DFT results

crystal  space group  theory  result
YPt₂Ag  I4/mmm, No. 139  DFT-r2SCAN  states at Fermi level with spin-orbit coupling 0.30 per eV per atom
Rh₂VAl  P4/mmm, No. 123  r2SCAN + spin-orbit coupling  orbital moments (spins along [1 −1 0], V) -0.004 μB; orbital moments (spins along [110], V) -0.007 μB
CsTlI2  P4/mmm  r2SCAN+rVV10  distance to the next valence band 0.16 eV
Sc₆As₂P₃S  C2/m, No. 12  DFT-r2SCAN  volume 19 Å³ per atom
AgIn₅Se₈  C2, No. 5  r2SCAN+rVV10  field gradient Vzz (Ag) 1.60 ×10²¹ V/m²; field gradient's asymmetry (Ag) 0.21
VMnNiIr  Pmmm, No. 47  DFT-r2SCAN  shear modulus 95.7 GPa; Young's modulus 247 GPa; Poisson ratio 0.29; density 11.6 g/cm³; hydrostatic bulk modulus 194 GPa; universal anisotropy index 1.1
SmPtGe  Pnma, No. 62  DFT-r2SCAN  states at the Fermi level per eV per atom of its element (Sm 5d) 0.52; states at the Fermi level per eV per atom of its element (Pt 5d) 0.28; states at the Fermi level per eV per atom of its element (Ge 4s) 0.030; states at the Fermi level per eV per atom of its element (Ge 4p) 0.45
BP₄S₃Br₃  P2₁/m, No. 11  DFT-HSE06  calculated least direct gap 3.53 eV; calculated band gap with spin-orbit coupling 3.50 eV